## amorphous InGaZnO4 (cooled at 3 K/ps), O atom (bonded to 1 Ga and 2 Zn; 2.72 Å from the defect) at an O vacancy (charge +2; the missing O was bonded to 2 Ga and 1 Zn; nearest metals Ga at 1.9 Å, Ga at 2.0 Å, Zn at 2.7 Å, Zn at 2.8 Å and Zn at 3.2 Å)
HSE06 on r2SCAN geometries results
remark: such values missed their lab check; a learned potential made the glass
NQCC C_Q for ¹⁷O: 5.47 MHz